First-principles data

DFT (PBEsol) predicts that a (110)-oriented surface of AuCd-type MoPt (5.8 Å thick) has a DOS near E_F (about ±0.2 eV) of 1.250 states/eV per atom. r²SCAN+rVV10+SOC gives a (010)-oriented surface of IrGaAl4 in I41/amd (8.4 Å thick) a DOS near E_F (about ±0.2 eV) of 0.372 states/eV per atom.